First-principles data

calcium bismuth platinum oxide Ca2BiPtO6 (space group P21/c, #14), (111) surface, O-terminated, with 3 O beneath by DFT-r2SCAN → mean of the two principal surface stresses (tension positive) 0.9 N/m
intermetallic Nb2Be17 (10-11) (space group R-3m, #166), terminated by half a plane of Be, with 2 Be beneath by DFT-r2SCAN → work function 4.70 eV
intermetallic ScRuGa (101) (space group Imma, #74), Ga-terminated, with Sc beneath by DFT-r2SCAN → work function 4.17 eV
SrCuTeF (space group P4/nmm), Cu vacancy, in the growth that favours it most by r²SCAN with HSE06 band edges → formation energy in the 0 charge state with the Fermi level at the valence band maximum 0.47 eV, formation energy in the -1 charge state with the Fermi level at the valence band maximum 0.56 eV
Sc0.35In0.65NbO4 (space group P2/c, #13), chemically disordered alloy by DFT-HSE06 → energy gap E_g from the VBM to the CB valley at k ≈ (0.44, 0, 0.47) 5.25 eV, energy gap E_g from the VBM to the CB valley at k ≈ (0.49, 0.5, 0.25) 5.40 eV, energy gap E_g from the VBM to the CB valley at k ≈ (0.37, 0, 0.05) 5.42 eV
strontium rhodium tantalum oxide Sr4RhTaO8 (space group Cmmm, #65), (110) surface, terminated by half a plane of Rh, with Sr beneath by DFT-r2SCAN → energy separation of unfilled surface states below the conduction-band bottom 1.86 eV, mean of the two principal surface stresses (tension positive) 0.1 N/m
calcium vanadium nitride Ca3VN3 (space group Cmcm, #63), substitutional phosphorus on the nitrogen site, Wyckoff site 8g, x = 0.19, y = 0.62, z = 0.25 by r²SCAN with HSE06 band edges → (+/0) donor level above the valence band 0.22 eV, (+/0) donor level below the conduction band 1.66 eV, (0/-) acceptor level above the valence band 1.71 eV, (0/-) acceptor level below the conduction band 0.17 eV
magnesium zinc selenide MgZnSe2 (space group Pmn21, #31), (100) surface, MgZnSe2-terminated, with MgZnSe2 beneath by r²SCAN+rVV10 → mean of the two principal surface stresses (tension positive) 0.3 N/m
Ti3Pt4Bi2Sb2 (space group I-42m), (101) surface, ending in Bi over Pt and, on the other side, ending in Pt over Sb by DFT-r2SCAN → average surface energy of the two slab faces 1.33 J/m², mean surface stress (f_xx + f_yy)/2 (tension positive) 1.2 N/m
Cu2HgSe4Si (space group Pmn21, #31), silicon antisite on the copper site by r²SCAN with HSE06 band edges (remark: further charges may be stable) → (3+/+) transition level above the valence band 0.27 eV, (3+/+) transition level below the conduction band 0.77 eV
chalcopyrite AgInSe2 (space group I-42d, #122), substitutional tin on the indium site by DD-RSH-CAM (remark: further charges may be stable) → (+/0) donor level above the valence band 1.29 eV, (+/0) donor level below the conduction band 0.01 eV
AsIn3Se6 (space group P-1, #2), substitutional germanium on the arsenic site by r²SCAN+rVV10 with HSE06 band edges (remark: further charges may be stable) → ZPL (e⁻ capture at q = 0) 0.80 eV, d_FC (electron capture, initial charge state 0) 0.38 eV, mean phonon energy E_ph for capture of an electron by the 0 charge state 17 meV, Huang–Rhys factor (lower bound) for electron capture in the 0 charge state 22.6, classical CC-diagram barrier to nonradiative electron trapping by a defect of charge 0 0.12 eV, PL peak position for radiative electron capture by the 0 charge state 0.42 eV